Calculated properties

Formula & Case & Method & Remark & Result \\
\hline
LaF$_3$(0001) & ligand transfer F* + BF2Cl → Cl* + BF3, which hands Cl to a top La atom (originally bonded to 9 F), surface area of 1.33 nm² per cell & transition-state theory on ωB97M-V//r2SCAN+rVV10 & r2SCAN+rVV10 missed its lab check on barriers; a higher saddle may lie on the way; a lower path may exist; the products lie above the transition state & log10 of the unimolecular rate constant in s⁻¹ at 150 °C, adsorbed state to transition state 9.8; log10 of the unimolecular rate constant in s⁻¹ at 250 °C, adsorbed state to transition state 10.5; log10 of the unimolecular rate constant in s⁻¹ at 350 °C, adsorbed state to transition state 11.0 \\
clean (111) surface of silicon in its 2×2 adatom reconstruction & reaction In(CH3)3(g) → In(CH3)2* + CH3* (dissociative adsorption; In(CH3)2 goes to the Si rest atom and CH3 to the Si adatom) at an adatom and the nearest rest atom (bare Si and bare Si), A = 1.54 nm² per surface cell & transition-state theory on rev-vdW-DF2//r2SCAN+rVV10 & r2SCAN+rVV10 missed its lab check on barriers & log10 of the rate coefficient in s⁻¹ for crossing the barrier out of the adsorbed state at 400 °C 12.0; log10 of the rate coefficient in s⁻¹ for crossing the barrier out of the adsorbed state at 600 °C 12.1; log10 of the rate coefficient in s⁻¹ for crossing the barrier out of the adsorbed state at 800 °C 12.2; log10 of the rate coefficient in s⁻¹ for crossing the barrier out of the adsorbed state at 1000 °C 12.2 \\
a-SiO$_2$ (4.1 OH/nm²) & reaction O-H* + O-Al(OMe)2* → (O)2Al(OMe)* + MeOH (later ligand exchange; following O-H* + Al(OMe)3 → O-Al(OMe)2* + MeOH; the grafted Al is bonded to one O and one OH of the surface), in-plane supercell area of 1.45 nm² & transition-state theory on HSE06-D3(BJ)//r2SCAN+rVV10 with a CCSD(T) cluster correction & r2SCAN+rVV10 missed its lab check on barriers; one patch of a glass that a learned potential made; the products lie above the transition state & barrier-crossing rate constant at 100 °C expressed as log10(k/s⁻¹) 11.6; barrier-crossing rate constant at 200 °C expressed as log10(k/s⁻¹) 11.9; barrier-crossing rate constant at 300 °C expressed as log10(k/s⁻¹) 12.1 \\
GaF3(01-12) with one added GaF3 unit & ligand transfer F* + SiCl2(CH3)2 → Cl* + SiFCl(CH3)2, which hands Cl to the added Ga atom (originally bonded to 6 F), 2.01 nm² cell & transition-state theory on HSE06-D3(BJ)//r2SCAN+rVV10 & r2SCAN+rVV10 missed its lab check on barriers; a bond has opened before the start, over an unknown barrier; a higher saddle may lie on the way; the barrier may be largely the molecule's release from another site & log10 of the unimolecular rate constant in s⁻¹ at 150 °C, adsorbed state to transition state -1.3; log10 of the unimolecular rate constant in s⁻¹ at 250 °C, adsorbed state to transition state 1.4; log10 of the unimolecular rate constant in s⁻¹ at 350 °C, adsorbed state to transition state 3.2 \\
otherwise clean Ge(001)-2×1 & reaction NH2* → NH* + H* (decomposition of an adsorbed fragment; the group's H moves to a surface Ge atom that is two bonds from its site, and its N atom bonds to a surface Ge atom that is bonded to its site) at neighbouring atoms of two dimers in one row (Ge-NH2 and Ge-H), 2.56 nm² cell & transition-state theory on HSE06-D3(BJ)//r2SCAN+rVV10 & r2SCAN+rVV10 missed its lab check on barriers; a spin crossing wasn't calculated; a state with two lone dangling bonds may have a lower, spin-polarized form; may be too high, as neighbouring dimers tilt alike at a saddle & decadic logarithm of the kinetic constant for passing over the barrier, k in s⁻¹, at 300 °C -5.1; decadic logarithm of the kinetic constant for passing over the barrier, k in s⁻¹, at 400 °C -2.5; decadic logarithm of the kinetic constant for passing over the barrier, k in s⁻¹, at 500 °C -0.6 \\
NH$_2$/NH-terminated β-Si$_3$N$_4$(0001) (6.0 NH$_2$/nm², 6.0 NH/nm²) & etch step (*N)2(*NH)GeF + HCl(g) → (*N)2GeClF···*NH2 (HCl adding across the Ge-N back bond (to *NH); Ge in place of the reacting Si atom), simulation cell of 1.50 nm² & transition-state theory on HSE06-D3(BJ)//r2SCAN+rVV10 with a CCSD(T) cluster correction & r2SCAN+rVV10 missed its lab check on barriers; a higher saddle may lie on the way; a proton is already shared or passed in the adsorbed state & common logarithm of the rate coefficient in s⁻¹ for crossing the barrier from the adsorbed state at 25 °C -8.1; common logarithm of the rate coefficient in s⁻¹ for crossing the barrier from the adsorbed state at 250 °C 1.0; common logarithm of the rate coefficient in s⁻¹ for crossing the barrier from the adsorbed state at 600 °C 5.9 \\
otherwise uncovered (110) surface of InAs & reaction In(CH3)2* → InCH3* + CH3* (decomposition of an adsorbed fragment; the group's CH3 moves to a surface In atom that is three or more bonds from its site, and its In atom bonds to a surface In atom that is bonded to its site) at two bonded surface atoms (In-CH3 and As-In(CH3)2), A = 1.57 nm² per surface cell & transition-state theory on rev-vdW-DF2//r2SCAN+rVV10 & r2SCAN+rVV10 missed its lab check on barriers & decadic logarithm of the kinetic constant for passing over the barrier, k in s⁻¹, at 400 °C 7.7; decadic logarithm of the kinetic constant for passing over the barrier, k in s⁻¹, at 550 °C 8.5; decadic logarithm of the kinetic constant for passing over the barrier, k in s⁻¹, at 700 °C 9.1 \\
clean InP (110) facet & reaction Mg(C5H5)2(g) → MgC5H5* + C5H5* (dissociative adsorption; MgC5H5 goes to the In atom and C5H5 to the P atom) at two top atoms that face each other across a trough (bare In and bare P), A = 1.47 nm² per surface cell & transition-state theory on r2SCAN+rVV10 & this method missed its lab check on barriers; a lower path may exist & decadic logarithm of the kinetic constant in 1/s for an intermediate crossing the barrier at 400 °C 2.3; decadic logarithm of the kinetic constant in 1/s for an intermediate crossing the barrier at 550 °C 4.0; decadic logarithm of the kinetic constant in 1/s for an intermediate crossing the barrier at 700 °C 5.2 \\
α-Al$_2$O$_3$(0001), hydroxylated, 15.3 bridging OH groups/nm² & reaction (O)2Al(OiPr)* + H2O → (O)2Al(OH)* + iPrOH (co-reactant's ligand exchange; following O-H* + AlMe2(OiPr) → O-AlMe(OiPr)* + CH4 and then O-H* + O-AlMe(OiPr)* → (O)2Al(OiPr)* + CH4; the grafted Al is bonded to two O and one OH of the surface), A = 1.37 nm² per surface cell & transition-state theory on RPBE//r2SCAN+rVV10 & r2SCAN+rVV10 missed its lab check on barriers & log10 of the rate coefficient in s⁻¹ for crossing the barrier out of the adsorbed state at 300 °C 6.2 \\
bare Cu(111) surface & reaction AlMe2* → AlMe* + Me* (further dissociation; following AlMe3 → AlMe2* + Me*; the grafted Al is bonded to three Cu of the surface), A = 0.88 nm² per surface cell & transition-state theory on rev-vdW-DF2//r2SCAN+rVV10 & not checked against measurements & decadic logarithm of the kinetic constant for passing over the barrier, k in s⁻¹, at 100 °C 3.9; decadic logarithm of the kinetic constant for passing over the barrier, k in s⁻¹, at 200 °C 5.5; decadic logarithm of the kinetic constant for passing over the barrier, k in s⁻¹, at 300 °C 6.6; decadic logarithm of the kinetic constant for passing over the barrier, k in s⁻¹, at 400 °C 7.4 \\
hydroxylated hexagonal-phase La$_2$O$_3$ (0001) (OH coverage = 10.0 nm⁻²) & reaction O-AlMe(OiPr)* + H2O → O-Al(OH)(OiPr)* + CH4 (co-reactant's ligand exchange; following O-H* + AlMe2(OiPr) → O-AlMe(OiPr)* + CH4; the grafted Al is bonded to one O and one OH of the surface), A = 1.20 nm² per surface cell & transition-state theory on r2SCAN+rVV10 & this method missed its lab check on barriers & log10 of the rate coefficient in s⁻¹ for crossing the barrier out of the adsorbed state at 300 °C 3.4; log10 of the rate coefficient in s⁻¹ for crossing the barrier out of the adsorbed state at 400 °C 4.7 \\
clean rutile TiO$_2$(110) & reaction NH3 → NH2* + H* (dissociative adsorption), A = 1.15 nm² per surface cell & transition-state theory on ωB97M-V//r2SCAN+rVV10 & r2SCAN+rVV10 missed its lab check on barriers; sensitive to the slab's thickness & log10 of the rate coefficient in s⁻¹ for crossing the barrier out of the adsorbed state at 100 °C 2.6; log10 of the rate coefficient in s⁻¹ for crossing the barrier out of the adsorbed state at 200 °C 4.6; log10 of the rate coefficient in s⁻¹ for crossing the barrier out of the adsorbed state at 300 °C 5.9; log10 of the rate coefficient in s⁻¹ for crossing the barrier out of the adsorbed state at 400 °C 6.8 \\
Si$_{0.5}$Ge$_{0.5}$(100)(2×1)-H with all dimer atoms singly H-terminated & reaction Si-H* + AlCl3 → Si-AlCl2* + HCl (ligand exchange on a hydrogen-ended surface), A = 1.22 nm² per surface cell & transition-state theory on HSE06-D3(BJ)//r2SCAN+rVV10 & not checked against measurements; one random arrangement of the alloy; the products lie above the transition state & log10 of the rate coefficient in s⁻¹ for crossing the barrier out of the adsorbed state at 400 °C 3.0 \\
monoclinic HfO$_2$(001) bearing 7.6 bridging OH per nm² (hydroxylated) & reaction O-H* + O-SiCl3* → (O)2SiCl2* + HCl (later ligand exchange; following O-H* + SiCl4 → O-SiCl3* + HCl; the grafted Si is bonded to two O and one OH of the surface), in-plane supercell area of 1.06 nm² & transition-state theory on rev-vdW-DF2//r2SCAN+rVV10 & r2SCAN+rVV10 missed its lab check on barriers; the forward barrier counts from a state in which a bond has already changed; the products lie above the transition state & lg k, k in s⁻¹, for barrier crossing from an intermediate at 100 °C 3.9; lg k, k in s⁻¹, for barrier crossing from an intermediate at 200 °C 5.8; lg k, k in s⁻¹, for barrier crossing from an intermediate at 300 °C 7.1; lg k, k in s⁻¹, for barrier crossing from an intermediate at 400 °C 8.0 \\
otherwise uncovered (110) surface of InSb & reaction AsH2C(CH3)3(g) + CH3* → AsHC(CH3)3* + CH4(g) (exchange with a surface group; the molecule's H atom bonds to the surface group's C atom, and the rest of the molecule stays on the surface) at a surface In atom, neighbouring Sb atom carrying H, lateral cell area 1.80 nm² & transition-state theory on HSE06-D3(BJ)//r2SCAN+rVV10 & not checked against measurements & log10 of the rate coefficient in s⁻¹ for crossing the barrier out of the adsorbed state at 300 °C 2.7; log10 of the rate coefficient in s⁻¹ for crossing the barrier out of the adsorbed state at 400 °C 4.1; log10 of the rate coefficient in s⁻¹ for crossing the barrier out of the adsorbed state at 500 °C 5.2 \\
AlN(10$\bar{1}$0) with adsorbed OH (one per top Al) and H (one per top N) & reaction O-H* + WF6 → O-WF5* + HF (first ligand exchange), A = 0.93 nm² per surface cell & transition-state theory on r2SCAN+rVV10 & this method missed its lab check on barriers; other bonds change too; the products lie above the transition state & log10 of the rate coefficient in s⁻¹ for crossing the barrier out of the adsorbed state at 100 °C 8.2; log10 of the rate coefficient in s⁻¹ for crossing the barrier out of the adsorbed state at 200 °C 9.3; log10 of the rate coefficient in s⁻¹ for crossing the barrier out of the adsorbed state at 300 °C 10.0; log10 of the rate coefficient in s⁻¹ for crossing the barrier out of the adsorbed state at 400 °C 10.5 \\
GaAs(110) with adsorbed OH (one per top Ga) and H (one per top As) & reaction O-H* + WF6 → O-WF5* + HF (first ligand exchange), A = 1.35 nm² per surface cell & transition-state theory on rev-vdW-DF2//r2SCAN+rVV10 & r2SCAN+rVV10 missed its lab check on barriers & log10 of the rate coefficient in s⁻¹ for crossing the barrier out of the adsorbed state at 300 °C 6.1; log10 of the rate coefficient in s⁻¹ for crossing the barrier out of the adsorbed state at 400 °C 7.2 \\
clean Ge(001)-(2×1) apart from the reaction site & reaction CH3* + H* → CH4(g) (recombinative desorption) at facing atoms of two dimer rows (Ge-CH3 and Sn-H), A = 2.56 nm² per surface cell & transition-state theory on RPBE//r2SCAN+rVV10 & r2SCAN+rVV10 missed its lab check on barriers & decadic logarithm of the kinetic constant for passing over the barrier, k in s⁻¹, at 300 °C -2.3; decadic logarithm of the kinetic constant for passing over the barrier, k in s⁻¹, at 400 °C 0.0; decadic logarithm of the kinetic constant for passing over the barrier, k in s⁻¹, at 500 °C 1.7 \\
monoclinic ZrO$_2$($\bar{1}$11) hydroxylated to 2.3 terminal OH/nm² and 2.3 bridging OH/nm², with 2.3 H$_2$O/nm² & reaction O-H* + AlCl3 → O-AlCl2* + HCl (first ligand exchange), in-plane supercell area of 1.33 nm² & transition-state theory on r2SCAN+rVV10 & this method missed its lab check on barriers; a higher saddle may lie on the way; other bonds change too; the products lie above the transition state & common logarithm of the rate coefficient in s⁻¹ for reaction from the adsorbed state at T = 100 °C -0.8; common logarithm of the rate coefficient in s⁻¹ for reaction from the adsorbed state at T = 200 °C 2.0; common logarithm of the rate coefficient in s⁻¹ for reaction from the adsorbed state at T = 300 °C 3.9; common logarithm of the rate coefficient in s⁻¹ for reaction from the adsorbed state at T = 400 °C 5.2 \\
SnF$_4$(001) & ligand transfer F* + AlCl(CH3)2 → Cl* + AlF(CH3)2, which hands Cl to a top Sn atom (originally bonded to 6 F), surface area of 1.65 nm² per cell & transition-state theory on RPBE//r2SCAN+rVV10 & r2SCAN+rVV10 missed its lab check on barriers; a higher saddle may lie on the way & log10 of the unimolecular rate constant in s⁻¹ at 150 °C, adsorbed state to transition state 5.3; log10 of the unimolecular rate constant in s⁻¹ at 250 °C, adsorbed state to transition state 6.7; log10 of the unimolecular rate constant in s⁻¹ at 350 °C, adsorbed state to transition state 7.6 \\